[r2SCAN] tetragonal Zn-Ga-Al compound ZnGa3Al4 (space group P4/mmm, tetragonal): spin polarisation of the current, negative for the minority spin = 0.00 %, lowest plasma frequency of any direction = 11.57 eV, highest plasma frequency of any direction = 12.04 eV, resistivity times mean free path = 5.7 10⁻¹⁶ Ω m², resistivity times mean free path, along the best axis = 5.6 10⁻¹⁶ Ω m², resistivity times mean free path, along the worst axis = 5.9 10⁻¹⁶ Ω m²
[r2SCAN] Ni5Si3 (space group C2/c): spin polarisation of the current, negative for the minority spin = 0.00 %, lowest plasma frequency of any direction = 3.45 eV, highest plasma frequency of any direction = 3.64 eV, resistivity times mean free path = 14.1 10⁻¹⁶ Ω m², resistivity times mean free path, along the best axis = 13.5 10⁻¹⁶ Ω m², resistivity times mean free path, along the worst axis = 14.7 10⁻¹⁶ Ω m²
[r2SCAN] tetragonal barium titanium niobium oxide (Ba2Ti3Nb5O12) (space group P4mm, tetragonal): spin polarisation of the current, negative for the minority spin = 0.00 %, lowest plasma frequency of any direction = 1.41 eV, highest plasma frequency of any direction = 2.47 eV, resistivity times mean free path = 31.6 10⁻¹⁶ Ω m², resistivity times mean free path, along the best axis = 26.2 10⁻¹⁶ Ω m², resistivity times mean free path, along the worst axis = 53.8 10⁻¹⁶ Ω m²
[r2SCAN] monoclinic Po2 Te1 (space group C2/m, monoclinic): spin polarisation of the current, negative for the minority spin = 0.00 %, lowest plasma frequency of any direction = 0.30 eV, highest plasma frequency of any direction = 0.96 eV, resistivity times mean free path = 394.6 10⁻¹⁶ Ω m², resistivity times mean free path, along the best axis = 273.1 10⁻¹⁶ Ω m², root-mean-square Fermi velocity = 4.39 10⁵ m/s
[r2SCAN] cubic Ag-Hg compound Ag3Hg (space group Pm-3m, cubic): spin polarisation of the current, negative for the minority spin = 0.00 %, lowest plasma frequency of any direction = 8.19 eV, highest plasma frequency of any direction = 8.19 eV, resistivity times mean free path = 10.0 10⁻¹⁶ Ω m², resistivity times mean free path, along the best axis = 10.0 10⁻¹⁶ Ω m², resistivity times mean free path, along the worst axis = 10.0 10⁻¹⁶ Ω m²
[r2SCAN] orthorhombic Ba3 F1 Ge2 H3 Ni2 (space group Imm2, orthorhombic): spin polarisation of the current, negative for the minority spin = 0.00 %, lowest plasma frequency of any direction = 0.08 eV, highest plasma frequency of any direction = 3.57 eV, resistivity times mean free path = 33.4 10⁻¹⁶ Ω m², resistivity times mean free path, along the best axis = 22.1 10⁻¹⁶ Ω m², root-mean-square Fermi velocity = 5.57 10⁵ m/s
[r2SCAN] trigonal F2 K1 Nb2 O4 (space group P3221, trigonal): spin polarisation of the current, negative for the minority spin = 0.00 %, lowest plasma frequency of any direction = 3.12 eV, highest plasma frequency of any direction = 3.19 eV, resistivity times mean free path = 22.7 10⁻¹⁶ Ω m², resistivity times mean free path, along the best axis = 22.1 10⁻¹⁶ Ω m², resistivity times mean free path, along the worst axis = 24.0 10⁻¹⁶ Ω m²
[r2SCAN] rhombohedral barium bismuth cadmium oxide (Ba2BiCdO6) (space group R-3, rhombohedral): spin polarisation of the current, negative for the minority spin = 0.00 %, lowest plasma frequency of any direction = 2.42 eV, highest plasma frequency of any direction = 2.66 eV, resistivity times mean free path = 25.4 10⁻¹⁶ Ω m², resistivity times mean free path, along the best axis = 23.2 10⁻¹⁶ Ω m², resistivity times mean free path, along the worst axis = 26.6 10⁻¹⁶ Ω m²
[r2SCAN] cubic rhodium silicide (Rh2Si) (space group Fm-3m, cubic): spin polarisation of the current, negative for the minority spin = 0.00 %, lowest plasma frequency of any direction = 7.89 eV, highest plasma frequency of any direction = 7.89 eV, resistivity times mean free path = 6.4 10⁻¹⁶ Ω m², resistivity times mean free path, along the best axis = 6.4 10⁻¹⁶ Ω m², resistivity times mean free path, along the worst axis = 6.4 10⁻¹⁶ Ω m²
[r2SCAN] Zn3Al (space group R-3m): spin polarisation of the current, negative for the minority spin = 0.00 %, lowest plasma frequency of any direction = 9.47 eV, highest plasma frequency of any direction = 9.60 eV, resistivity times mean free path = 7.8 10⁻¹⁶ Ω m², resistivity times mean free path, along the best axis = 7.6 10⁻¹⁶ Ω m², resistivity times mean free path, along the worst axis = 8.2 10⁻¹⁶ Ω m²
[r2SCAN+rVV10] tetragonal copper sulfide (Cu4S5) (space group I-42m, tetragonal): spin polarisation of the current, negative for the minority spin = 0.00 %, root-mean-square Fermi velocity = 1.97 10⁵ m/s, lowest plasma frequency of any direction = 2.03 eV, resistivity times mean free path = 24.6 10⁻¹⁶ Ω m², resistivity times mean free path, along the best axis = 21.7 10⁻¹⁶ Ω m², resistivity times mean free path, along the worst axis = 26.4 10⁻¹⁶ Ω m²
[r2SCAN] cubic Ge1 Ni4 Si7 (space group P-43m, cubic): spin polarisation of the current, negative for the minority spin = 0.00 %, lowest plasma frequency of any direction = 4.75 eV, highest plasma frequency of any direction = 4.75 eV, resistivity times mean free path = 15.5 10⁻¹⁶ Ω m², resistivity times mean free path, along the best axis = 15.5 10⁻¹⁶ Ω m², resistivity times mean free path, along the worst axis = 15.5 10⁻¹⁶ Ω m²
[r2SCAN] hexagonal hafnium tantalum boride (HfTaB4) (space group P6/mmm, hexagonal): spin polarisation of the current, negative for the minority spin = 0.00 %, lowest plasma frequency of any direction = 7.10 eV, highest plasma frequency of any direction = 7.51 eV, resistivity times mean free path = 9.0 10⁻¹⁶ Ω m², resistivity times mean free path, along the best axis = 8.6 10⁻¹⁶ Ω m², resistivity times mean free path, along the worst axis = 9.9 10⁻¹⁶ Ω m²
[r2SCAN] tetragonal Y-Mg compound YMg2 (space group I4/mmm, tetragonal): spin polarisation of the current, negative for the minority spin = 0.00 %, lowest plasma frequency of any direction = 4.48 eV, highest plasma frequency of any direction = 5.02 eV, resistivity times mean free path = 12.9 10⁻¹⁶ Ω m², resistivity times mean free path, along the best axis = 12.5 10⁻¹⁶ Ω m², resistivity times mean free path, along the worst axis = 13.6 10⁻¹⁶ Ω m²
[r2SCAN] Pt5Si3 (space group Pbam): spin polarisation of the current, negative for the minority spin = 0.00 %, lowest plasma frequency of any direction = 3.19 eV, highest plasma frequency of any direction = 4.10 eV, resistivity times mean free path = 21.2 10⁻¹⁶ Ω m², resistivity times mean free path, along the best axis = 17.8 10⁻¹⁶ Ω m², resistivity times mean free path, along the worst axis = 27.3 10⁻¹⁶ Ω m²
[r2SCAN] hexagonal lithium aluminum boride (LiAlB4) (space group P6/mmm, hexagonal): spin polarisation of the current, negative for the minority spin = 0.00 %, lowest plasma frequency of any direction = 5.65 eV, highest plasma frequency of any direction = 7.05 eV, resistivity times mean free path = 10.0 10⁻¹⁶ Ω m², resistivity times mean free path, along the best axis = 8.6 10⁻¹⁶ Ω m², resistivity times mean free path, along the worst axis = 15.2 10⁻¹⁶ Ω m²
[r2SCAN] Zr2GaC MAX phase: spin polarisation of the current, negative for the minority spin = 0.00 %, lowest plasma frequency of any direction = 1.93 eV, highest plasma frequency of any direction = 4.61 eV, resistivity times mean free path = 19.1 10⁻¹⁶ Ω m², resistivity times mean free path, along the best axis = 14.2 10⁻¹⁶ Ω m², resistivity times mean free path, along the worst axis = 62.3 10⁻¹⁶ Ω m²
[r2SCAN+rVV10] hexagonal lithium tungsten telluride (LiW3Te3) (space group P63/m, hexagonal): spin polarisation of the current, negative for the minority spin = 0.00 %, root-mean-square Fermi velocity = 4.09 10⁵ m/s, lowest plasma frequency of any direction = 0.26 eV, resistivity times mean free path = 99.0 10⁻¹⁶ Ω m², resistivity times mean free path, along the best axis = 35.5 10⁻¹⁶ Ω m², resistivity times mean free path, along the worst axis = 922.1 10⁻¹⁶ Ω m²
[r2SCAN] TiAg2 (space group P-3m1): spin polarisation of the current, negative for the minority spin = 0.00 %, lowest plasma frequency of any direction = 3.27 eV, highest plasma frequency of any direction = 5.67 eV, resistivity times mean free path = 9.6 10⁻¹⁶ Ω m², resistivity times mean free path, along the best axis = 7.9 10⁻¹⁶ Ω m², resistivity times mean free path, along the worst axis = 16.6 10⁻¹⁶ Ω m²
[r2SCAN+rVV10] Sr2IrAl (space group R3m): spin polarisation of the current, negative for the minority spin = 0.00 %, root-mean-square Fermi velocity = 4.82 10⁵ m/s, lowest plasma frequency of any direction = 2.86 eV, resistivity times mean free path = 21.9 10⁻¹⁶ Ω m², resistivity times mean free path, along the best axis = 20.1 10⁻¹⁶ Ω m², resistivity times mean free path, along the worst axis = 26.8 10⁻¹⁶ Ω m²
[r2SCAN] tetragonal Ti-Ni-Cu compound TiNiCu2 (space group I4/mmm, tetragonal): spin polarisation of the current, negative for the minority spin = 0.00 %, lowest plasma frequency of any direction = 2.23 eV, highest plasma frequency of any direction = 4.59 eV, resistivity times mean free path = 12.7 10⁻¹⁶ Ω m², resistivity times mean free path, along the best axis = 9.3 10⁻¹⁶ Ω m², resistivity times mean free path, along the worst axis = 45.6 10⁻¹⁶ Ω m²
[r2SCAN+rVV10] orthorhombic Sb1 Sn3 Te2 (space group Immm, orthorhombic): spin polarisation of the current, negative for the minority spin = 0.00 %, root-mean-square Fermi velocity = 8.78 10⁵ m/s, lowest plasma frequency of any direction = 4.41 eV, resistivity times mean free path = 18.7 10⁻¹⁶ Ω m², resistivity times mean free path, along the best axis = 14.1 10⁻¹⁶ Ω m², resistivity times mean free path, along the worst axis = 22.6 10⁻¹⁶ Ω m²
[r2SCAN] orthorhombic protactinium ruthenium germanide (PaRuGe) (space group Cmcm, orthorhombic): spin polarisation of the current, negative for the minority spin = 0.00 %, lowest plasma frequency of any direction = 1.75 eV, highest plasma frequency of any direction = 3.11 eV, resistivity times mean free path = 20.0 10⁻¹⁶ Ω m², resistivity times mean free path, along the best axis = 14.0 10⁻¹⁶ Ω m², resistivity times mean free path, along the worst axis = 39.7 10⁻¹⁶ Ω m²
[r2SCAN] trigonal lead bismuth telluride (Pb5BiTe6) (space group P-3m1, trigonal): spin polarisation of the current, negative for the minority spin = 0.00 %, lowest plasma frequency of any direction = 1.67 eV, highest plasma frequency of any direction = 2.73 eV, resistivity times mean free path = 39.7 10⁻¹⁶ Ω m², resistivity times mean free path, along the best axis = 31.9 10⁻¹⁶ Ω m², resistivity times mean free path, along the worst axis = 77.5 10⁻¹⁶ Ω m²
[r2SCAN] hexagonal C1 N4 Ta5 (space group P-6m2, hexagonal): spin polarisation of the current, negative for the minority spin = 0.00 %, lowest plasma frequency of any direction = 0.91 eV, highest plasma frequency of any direction = 4.04 eV, resistivity times mean free path = 21.2 10⁻¹⁶ Ω m², resistivity times mean free path, along the best axis = 14.4 10⁻¹⁶ Ω m², resistivity times mean free path, along the worst axis = 316.9 10⁻¹⁶ Ω m²
[r2SCAN+rVV10] monoclinic In-Sn-Bi compound In2SnBi2 (space group C2/m, monoclinic): spin polarisation of the current, negative for the minority spin = 0.00 %, root-mean-square Fermi velocity = 12.16 10⁵ m/s, lowest plasma frequency of any direction = 7.72 eV, resistivity times mean free path = 9.9 10⁻¹⁶ Ω m², resistivity times mean free path, along the best axis = 9.6 10⁻¹⁶ Ω m², resistivity times mean free path, along the worst axis = 10.4 10⁻¹⁶ Ω m²
[r2SCAN+rVV10] monoclinic F4 O5 Sb3 (space group C2/c, monoclinic): spin polarisation of the current, negative for the minority spin = 0.00 %, root-mean-square Fermi velocity = 4.77 10⁵ m/s, lowest plasma frequency of any direction = 1.65 eV, resistivity times mean free path = 46.7 10⁻¹⁶ Ω m², resistivity times mean free path, along the best axis = 36.9 10⁻¹⁶ Ω m², resistivity times mean free path, along the worst axis = 89.9 10⁻¹⁶ Ω m²
[r2SCAN] orthorhombic Ac2 Po3 S2 (space group Cmcm, orthorhombic): spin polarisation of the current, negative for the minority spin = 0.00 %, lowest plasma frequency of any direction = 0.24 eV, highest plasma frequency of any direction = 7.50 eV, resistivity times mean free path = 22.6 10⁻¹⁶ Ω m², resistivity times mean free path, along the best axis = 15.0 10⁻¹⁶ Ω m², root-mean-square Fermi velocity = 16.21 10⁵ m/s
[r2SCAN] MgAlB4 (space group P6/mmm): spin polarisation of the current, negative for the minority spin = 0.00 %, lowest plasma frequency of any direction = 5.43 eV, highest plasma frequency of any direction = 6.64 eV, resistivity times mean free path = 15.2 10⁻¹⁶ Ω m², resistivity times mean free path, along the best axis = 14.0 10⁻¹⁶ Ω m², resistivity times mean free path, along the worst axis = 18.4 10⁻¹⁶ Ω m²
[r2SCAN+rVV10] BiGeTe2 (space group R-3m): spin polarisation of the current, negative for the minority spin = 0.00 %, root-mean-square Fermi velocity = 11.48 10⁵ m/s, lowest plasma frequency of any direction = 6.57 eV, resistivity times mean free path = 10.4 10⁻¹⁶ Ω m², resistivity times mean free path, along the best axis = 7.3 10⁻¹⁶ Ω m², resistivity times mean free path, along the worst axis = 13.3 10⁻¹⁶ Ω m²
[r2SCAN+rVV10] Zr2Cl3 (space group P-3m1): spin polarisation of the current, negative for the minority spin = 0.00 %, root-mean-square Fermi velocity = 2.05 10⁵ m/s, lowest plasma frequency of any direction = 0.00 eV, resistivity times mean free path = 186.5 10⁻¹⁶ Ω m², resistivity times mean free path, along the best axis = 124.4 10⁻¹⁶ Ω m², plasma frequency along a = 0.97 eV
[r2SCAN] monoclinic S3 Sc3 Se1 (space group Cc, monoclinic): spin polarisation of the current, negative for the minority spin = 0.00 %, lowest plasma frequency of any direction = 2.66 eV, highest plasma frequency of any direction = 3.32 eV, resistivity times mean free path = 25.2 10⁻¹⁶ Ω m², resistivity times mean free path, along the best axis = 21.7 10⁻¹⁶ Ω m², resistivity times mean free path, along the worst axis = 32.2 10⁻¹⁶ Ω m²